m-HfO2, N incorporated on the O sublattice paired with In incorporated on the Hf sublattice, charge +1, spin 1/2, on the O site with 3 Hf at a mean 2.08 Å, about C1 symmetry, nucleus: Hf with 6 O at 2.05 to 2.24 Å and 1 N at 2.25 Å, 2.25 Å from the atom with the most spin | PBEsol on HSE06 geometries | atomic spin population (Voronoi partitioning) -0.003 electrons
Fe_6/TaC(100) (clean surface), adsorption only, no surface reaction | RPBE (remark: the same calculation in r2SCAN+rVV10 missed its lab check; a larger cell may hold a lower, longer shape) | heaped or upright minus flat-lying energy difference -0.01 eV
the reaction AlH(CH3)Cl* → AlH(CH3)* + Cl* on Al/Cu-terminated η2-CuAl(001) (axes b < c < a) | harmonic transition-state theory on optB88-vdW//rev-vdW-DF2 (remark: the same calculation in rev-vdW-DF2 missed its lab check on barriers) | log10(k_1/s⁻¹), forward step, T = 200 °C 8.8 | log10(k_1/s⁻¹), forward step, T = 300 °C 9.5 | log10(k_1/s⁻¹), forward step, T = 400 °C 10.1 | log10 of the reverse rate constant in s⁻¹ at 300 °C, per site at unit coverages 8.6 | log10 of the reactive sticking probability at 300 °C 0.0
IrH(PF3)4(ads) → Ir(PF3)4(ads) + H(ads) on Ir(111) at a PF3 precoverage of 1.9 nm⁻², supercell area of 1.61 nm² | rev-vdW-DF2 (remark: this method missed its lab check on clean surfaces' barriers; an adsorbed state may be short-lived; only a state on top of the layer, and a chemisorbed one may have been missed; no saddle, as the path falls straight to the products; further bonds break past the saddle) | energy barrier of the proposed pathway from the adsorbed reactant 0.21 eV
a-In-Ga-O (cation ratio In:Ga = 2:1), O atom (bonded to 1 In and 2 Ga at 1.91 to 2.10 Å), quenched structure 4, no defects | r²SCAN (remark: such values missed their lab check; a learned potential made the glass) | electric quadrupole coupling constant C_Q of the O-17 nucleus 4.38 MHz | electric-field-gradient (EFG) asymmetry η 0.50
hydroxylated rutile SnO2(110) slab, 4.7 terminal OH and 4.7 μ-OH per nm², W atom (in F5W; bonded to 5 F, and to O of the surface) of the adsorbed product of the step O-H* + WF6 → O-WF5* + HF, adsorbed at an areal density of 0.78/nm² | r2SCAN ΔSCF on r2SCAN+rVV10 geometries (remark: not checked against measurements; the product may have lower forms; less sure, as electrons probably drifted into a level that the hole pulls down; less sure for a transition metal in a compound) | W 4f7/2 chemical shift referenced to the tungsten atom bonded to 6 F in the free WF6 molecule -3.28 eV | W 4f7/2 final-state shift (screening part only) vs. W bonded to 6 F in WF6(g) -1.63 eV
abstraction reaction Hf(CH3O)4 + O → Hf(CH3O)3(HCHO) + OH in the gas phase | r2SCAN-D4//ωB97X-D3(BJ) (remark: the same calculation in ωB97M-V missed its lab check on transition metals' reaction enthalpies) | 298 K reaction enthalpy -62.0 kJ/mol
Ru (space group Fm-3m), biaxial tension, ε_xx = ε_yy, σ_zz = 0, z ⊥ (100) | r²SCAN (remark: run without spin, though a magnetic state lies lower at the highest stress) | out-of-plane strain at 0.8% biaxial strain -0.8 % | out-of-plane strain at 2% biaxial strain -1.9 % | out-of-plane strain at 4% biaxial strain -3.5 %
C (space group Fd-3m), substitutional S impurity paired with a substitutional S impurity, charge 0, C2h but nearly D3d symmetry | HSE06 at r2SCAN's lattice | d(S–S) at the defect 1.625 Å
GaN, N interstitial paired with Fe incorporated on the Ga sublattice, charge +2, spin 2, about C1 symmetry, nucleus: Ga with 4 N at 1.94 to 1.97 Å, 3.26 Å from the atom with the most spin | r2SCAN on HSE06 geometries (remark: may be spin-contaminated; the isotropic part lacks core polarization; in a test radical the isotropic part was over 25% off the all-electron value) | ⁶⁹Ga isotropic hyperfine coupling 7.19 MHz | anisotropic part (A∥ − a_iso)/2 of the ⁶⁹Ga hyperfine interaction 1.57 MHz
amorphous Ga-Zn oxide (Ga:Zn = 5:1), Ga atom (bonded to 5 O; 3.18 Å from the defect) at an O vacancy (charge +2; the missing O was bonded to 2 Ga and 1 Zn; nearest metals Ga at 1.8 Å, Zn at 2.4 Å, Ga at 2.5 Å, Ga at 3.2 Å and Ga at 3.5 Å) | r²SCAN (remark: such values missed their lab check; a learned potential made the glass) | ⁷¹Ga quadrupole coupling C_Q (eQV_zz/h) 15.0 MHz | electric-field-gradient (EFG) asymmetry η 0.54
pristine m-ZrO2(001), ordered monolayer of the amine C12H27N (R-NH2 → RNH2*, R = dodecyl), 1-molecule cell, 3.73 molecules/nm² | rev-vdW-DF2 (remark: this kind of calculation missed its lab check; such tilts were far too large) | tail tilt angle θ from the surface normal 49 degrees